Within PBEsol on HSE06 geometries, Nb on Zr's site in monoclinic ZrO2 [P21/c] (charge -1, spin 1, about C1 symmetry, nucleus: Nb with 7 O at 2.11 to 2.28 Å, part of the defect and with the most spin) (remark: transition-metal guests' couplings missed their lab check; much of the isotropic part may be the PAW potential's error; the PAW potential put a test molecule's isotropic part far off; the orbital term is left out, and may be large) is found to have a ⁹³Nb isotropic hyperfine coupling constant of -126 MHz.

Within DD-PBE0 on HSE06 geometries, a Nb dopant on an Al site (Nb_Al) in alpha-aluminum oxide (charge +1, spin 1/2, about C1 symmetry, nucleus: Nb with 6 O at 1.90 to 2.09 Å, part of the defect and with the most spin) (remark: transition-metal guests' couplings missed their lab check; much of the isotropic part may be the PAW potential's error; the PAW potential put a test molecule's isotropic part far off; the orbital term is left out, and may be large) is found to have a ⁹³Nb isotropic hyperfine coupling constant of -283 MHz.